DFT results

| Crystal | Symmetry | Method | Result |
|---|---|---|---|
| AuRhNb2 | P4/mmm | r2SCAN | Nb 4d orbital occupancy per atom 4.2; occupied Nb 4d band center relative to the Fermi level -2.28 eV; Rh 4d orbital occupancy per atom 8.1; occupied Rh 4d band center relative to the Fermi level -3.13 eV; Au 5d orbital occupancy per atom 9.5; occupied Au 5d band center relative to the Fermi level -5.30 eV |
| Rh4TiZr2As4 | Pm | r2SCAN | As 4s orbital occupancy per atom 1.6; occupied As 4s band center relative to the Fermi level -12.12 eV; As 4p orbital occupancy per atom 3.6; occupied As 4p band center relative to the Fermi level -4.34 eV |